interstitial tungsten atom inside an isolated WSe$_2$ monolayer (2H polytype) with both in-plane lattice constants reduced by 2%; rev-vdW-DF2; most stable charge with Fermi level in mid gap: 0.00 e
gas-phase reaction Ti(OEt)4 + HF → TiF(OEt)3 + EtOH; transition-state theory on ωB97M-V//PBE0-D3(BJ) (remark: not checked against measurements; the reactants first form a complex; the barrier from the reactants' complex may be much higher); log10 of the rate per molecule in s⁻¹ under 100 Pa of the co-reactant (200 °C): 4.9; log10 of the rate per molecule in s⁻¹ under 100 Pa of the co-reactant (300 °C): 4.4; log10 of the rate per molecule in s⁻¹ under 100 Pa of the co-reactant (400 °C): 4.1
dissociative electron attachment to gas-phase HNO yielding H⁻ and NO; CCSD(T)//ωB97X-D3(BJ) (remark: not checked against measurements); thermochemical threshold energy at 0 K: 1.28 eV
reaction SiH2Br* → SiHBr* + H* on Si-terminated ZrSi2(021) (axes c < a < b); RPBE//rev-vdW-DF2 (remark: not checked against measurements); reaction energy (each species adsorbed separately): -0.32 eV